We ran HSE06 on FeMnBaAs2 (I-4m2) and found that its net magnetic moment is 1.40 μB/atom.
When the (010) surface of MnPt5Ni6 (Cmmm) (16.8 Å film) is calculated with GAM, the net magnetic moment is 0.83 μB/atom.
When the (100) surface of ZrTaCoSi2 (I-4m2) (5.7 Å film) is calculated with HSE12s, the net magnetic moment is 0.12 μB/atom.
When NpOI (P4/nmm) is calculated with rev-vdW-DF2, the net magnetic moment is 1.33 μB/atom.
When Pd5V(010) (Cmmm) (film 22.8 angstroms in thickness) is calculated with MS-PBEl, the net magnetic moment is 0.23 μB/atom.
When CoMnO4 (C2/m) is calculated with MGGAC, the net magnetic moment is 0.67 μB/atom.
When the (110) surface of Rb2NaRuF6 (Fm-3m) (9.0 Å film) is calculated with r2SCAN+D3(BJ), the net magnetic moment is 0.10 μB/atom.
When a (10-10)-oriented film of CoKCl3 (roughly 12 angstroms thick, using the ordered phase's crystallographic axes) is calculated with PBEsol, the net magnetic moment is 0.60 μB/atom.
We ran r2SCAN+rVV10 on the (001) facet of ferropseudobrookite (ferrous dititanate) (film 5.0 angstroms in thickness) and found that its net magnetic moment is 0.50 μB/atom.
We ran LDA on CoVAs (Pnma) and found that its net magnetic moment is 0.14 μB/atom.
We ran LDA on Ni4Pt(110) (I4/m) (film 4.0 angstroms in thickness) and found that its net magnetic moment is 0.61 μB/atom.
We ran HSE06 on the (110) surface of TaMnRuGa (F-43m) (8.5 Å film) and found that its net magnetic moment is 0.50 μB/atom.
We ran r2SCAN on a (001) film of Pd2AuCu2 (about 9 Å thick ({110} on the underlying tetragonal axes), with Ni for the outermost Pd) and found that its net magnetic moment is 0.20 μB/atom.
When PbSnZnRh4Fe (I-4m2) is calculated with optB88-vdW, the net magnetic moment is 0.48 μB/atom.
When a (101) film of Ti3MoCo2 (about 9 Å thick ({310} on the underlying cubic axes), with Rh for the outermost Co) is calculated with r2SCAN, the net magnetic moment is 0.28 μB/atom.
We ran HISS on NdP5 (P21/m) and found that its net magnetic moment is 0.50 μB/atom.
When Mn2MgF6 (R-3) is calculated with PBEsol, the net magnetic moment is 1.11 μB/atom.
We ran r2SCAN on a (100) film of MnPd2Ga (about 8 Å thick ({110} on the underlying tetragonal axes)) and found that its net magnetic moment is 1.17 μB/atom.
When CoIr3Si2(110) (Pmc21) (film 3.5 angstroms in thickness) is calculated with HSE06, the net magnetic moment is 0.49 μB/atom.
When Cu4Ag2Ni(11-20) (R3m) (film 5.3 angstroms in thickness) is calculated with WC, the net magnetic moment is 0.06 μB/atom.
When americium trichloride(0001) (P63/m) (film 8.2 angstroms in thickness) is calculated with PBEsol+SOC, the net magnetic moment is 1.41 μB/atom.
We ran PBEsol on the (110) surface of Fe4Pt5 (I4/mmm) (11.4 Å film) and found that its net magnetic moment is 1.49 μB/atom.
When Ga5Co4Rh(110) (P4/mmm) (film 4.1 angstroms in thickness) is calculated with PBEsol+SOC, the net magnetic moment is 0.29 μB/atom.
When GaAlMn2Ir2Fe2 (P-4m2) is calculated with OFR2, the net magnetic moment is 1.53 μB/atom.
When CoFe4 (Fmmm) is calculated with optB88-vdW, the net magnetic moment is 2.18 μB/atom.
When Ga2Rh4FeAg (P4/mmm) is calculated with HSE06, the net magnetic moment is 0.64 μB/atom.
When the (100) surface of PtNi2 (C2/m) (11.6 Å film) is calculated with r2SCAN, the net magnetic moment is 0.74 μB/atom.
We ran HSE06 on Al2MnGe (Cmcm) and found that its net magnetic moment is 0.35 μB/atom.
When copper(II) metavanadate(110) (P-1) (film 9.6 angstroms in thickness) is calculated with PBEsol, the net magnetic moment is 0.11 μB/atom.
We ran SCAN+rVV10 on a (001)-oriented film of GaNiO3 (film thickness ca. 9 Å, {0001} surface in the underlying hexagonal setting) and found that its net magnetic moment is 0.20 μB/atom.
We ran HSE06 on Zn4Ni5Cr(110) (P4/mmm) (film 5.5 angstroms in thickness) and found that its net magnetic moment is 0.46 μB/atom.
We ran r2SCAN on orthorhombic gadolinium scandium oxide and found that its net magnetic moment is 1.40 μB/atom.